First-principles data

SrY2Te4 (space group Pnma)
functional: r2SCAN+rVV10
shear modulus: 21 GPa
Young's modulus: 55 GPa

TiRuO4 (space group Cc)
functional: r2SCAN+U
largest atomic moment: 0.98 μB
magnetisation: 0.00 T

CoInSn2 (space group Imma)
functional: DFT (r2SCAN)
formation energy: 0.08 eV per atom

Na2MgSc2Te5 (01-12) surface (space group P3m1)
functional: r2SCAN+rVV10
surface energy: 0.50 J/m²

FeAlSi (space group P4/nmm)
functional: DFT (r2SCAN)
volume: 13.1 Å³ per atom

GaSn2Sb (space group R-3m)
functional: r2SCAN+rVV10
net magnetic moment: 0.00 μB per atom

Cr2Ru2O11 (space group R32)
functional: r2SCAN+U+rVV10
formation energy: -1.29 eV per atom

La3As4 (space group P21/m)
functional: r2SCAN+rVV10
formation energy: -1.51 eV per atom

ordered In0.75Al0.25Bi (space group P-42m)
functional: G0W0@HSE06 with spin-orbit coupling
margin of the class by G0W0: 0.09 eV

BiCu3Fe4O12 (space group Im-3)
functional: r2SCAN+U
net magnetic moment: 0.00 μB per atom

Ag3Sn2Ge3P6 (space group I-43m), (110) surface, another cut
functional: DFT (r2SCAN)
remark: may be polar
surface energy: 0.82 J/m²

SrVO3F (space group P2_1/c)
functional: DFT (r2SCAN)
computed least direct gap: 3.00 eV

Ca3Zr4As3 (space group P4/nbm)
functional: DFT (r2SCAN)
remark: the magnetic order is undecided
largest atomic moment: 0.05 μB
magnetisation: 0.02 T
size of the spin polarisation at Fermi level: 4 %

YMo2N5 (space group Pmmn)
functional: DFT (r2SCAN)
volume: 13.6 Å³ per atom

Mg(VO)2(PO4)2 (space group C2/m)
functional: r2SCAN+U
volume: 11.7 Å³ per atom

ZrV2H (space group C2)
functional: DFT (r2SCAN)
formation energy: -0.18 eV per atom

MnTiN (space group P4/mmm)
functional: DFT (r2SCAN)
shear modulus: 117 GPa
Young's modulus: 286 GPa

LaFeN2 (space group P3121)
functional: DFT (r2SCAN)
computed least direct gap: 1.50 eV

YCr2SiC (space group Cmcm)
functional: DFT (r2SCAN)
shear modulus: 78 GPa
Young's modulus: 190 GPa

Te2S (space group P2_1)
functional: r2SCAN+rVV10
computed band gap: 0.58 eV

Mn3SiB (space group Pm-3m)
functional: PBEsol+DMFT at 600 K with a fixed double counting, paramagnetic
paramagnet's gap by DMFT: 0.0 eV
instantaneous local moment by DMFT: 2.94 μB
lasting local moment by DMFT: 2.46 μB

SrMnWO6 (space group Pmmm)
functional: r2SCAN+U
density: 6.11 g/cm³
energy above competing phases: 169 meV/atom

Sc4MgMn (space group F-43m)
functional: DFT (r2SCAN)
formation energy: 0.02 eV per atom

CrFeP (space group P-62m), double counting: fixed, bands: r2scan, kelvin: 600
functional: r2SCAN+DMFT at 600 K with a fixed double counting, paramagnetic
paramagnet's gap by DMFT: 0.0 eV
lasting local moment by DMFT: 1.45 μB
instantaneous local moment by DMFT: 2.4 μB